We ran derived from G0W0 with the Bethe-Salpeter equation (from r2SCAN) on ScAl(SH)2S2 (space group #1) and found that its calculated mismatch between the optical gap and 4.4 eV is 0.76 eV.